Calculated properties

amorphous InGaZnO4 with a low mass density of 5.53 g cm⁻³, Ga atom (bonded to 4 O at 1.84 to 1.88 Å), pristine, quenched model 5 / r2SCAN meta-GGA (remark: such values missed their lab check; a learned potential made the glass) / quadrupole coupling C_Q of ⁷¹Ga: 12.7 MHz / field-gradient asymmetry η: 0.67